Computed values

[r2SCAN+rVV10] C16H28N10NiO10 in P-1: VB1–VB2 splitting in the spin channel of the VBM = 0.35 eV, energy spacing ΔE between the α- and β-spin valence-band tops = 0.11 eV
[r2SCAN] V-Mo-Fe compound VMoFe2 in P4/mmm: site-projected magnetic moment of V = -1.30 μB, site-projected magnetic moment of Mo = -0.09 μB, site-projected magnetic moment of Fe = 2.59 μB
[r2SCAN+U] SrNpO3 (strontium neptunium oxide) in Imma: magnetic moment per atom = 0.0 Bohr magnetons per atom
[r2SCAN] Ag8In2Al in C2/m: Vzz(In) = 14.7 ×10²¹ V/m², asymmetry parameter η of the In EFG tensor = 0.11, In quadrupolar coupling magnitude = 274 MHz, highest pure quadrupole resonance frequency of indium = 45.7 MHz, Vzz(Al) = 3.35 ×10²¹ V/m², asymmetry parameter η of the Al EFG tensor = 0.25
[r2SCAN+rVV10] Rb3Y2AcSe6 (rubidium yttrium actinium selenide) in C2/m: Vzz(Y) = 1.18 ×10²¹ V/m², asymmetry parameter η of the Y EFG tensor = 0.07, Vzz(Ac) = 14.4 ×10²¹ V/m², asymmetry parameter η of the Ac EFG tensor = 0.03
[r2SCAN shifted to the HSE06 gap] Y5ScN6 in C2/m: calculated onset energy in excess of the band gap Eg = 0.51 eV, optical absorption edge at 10 μm⁻¹ (direct transitions only) = 1.72 eV, direct optical absorption coefficient α at λ = 589 nm = 18 per μm, maximum theoretical PV efficiency for a 0.5-micrometer-thick absorber (direct absorption only) = 18.2 %
[r2SCAN] Mg-Al compound Mg5Al in P-62m: ε2^inter(0.5 eV) = 189, ε2^inter(0.75 eV) = 95, ε2^inter(1 eV) = 59, ε2^inter(1.25 eV) = 43, ε2^inter(1.5 eV) = 29, ε2^inter(2 eV) = 11
[r2SCAN] Pd4Cu3In2 in C2/m: Pd-4d N(EF) per eV per Pd atom = 0.22, Cu-3d N(EF) per eV per Cu atom = 0.11, In-5s N(EF) per eV per In atom = 0.10, In-5p N(EF) per eV per In atom = 0.39
[r2SCAN+rVV10] BaRh2F12 (barium rhodium fluoride) in P-1: average QTAIM atomic volume of Ba = 22.5 Å^3, average QTAIM atomic volume of Rh = 9.5 Å^3, average QTAIM atomic volume of F = 13.2 Å^3
[r2SCAN+rVV10] NdBrCl2 in P2_1/m: energy spacing of the two uppermost valence bands = 0.10 eV
[r2SCAN] Ca-Zn-In compound Ca8Zn2In in Imm2: density ρ = 2.64 g/cc
[r2SCAN] delta-TaN in Fm-3m (remark: metallic, and in good metals electrons carry most of the heat): K/G = 3.03, longitudinal wave velocity = 5.78 km/s, transverse speed of sound = 2.77 km/s, average elastic wave velocity vm = 3.11 km/s, Debye temperature = 422 K, κ_min = 1.3 W m-1 K-1